Computed values

At the PET-MAD-S 1.6 (machine-learned potential) level, Ag2SnSSe2 (Cmc21) ([010], [100] shear strain component = +1.12%) shows an energy relative to the unstrained cell of 0.070 meV/atom and a shear stress of 0.075 GPa.
At the EAM (force field) level, Ti2Co4Al3 (P-3m1) shows a volume of 14.1 Å³ per atom.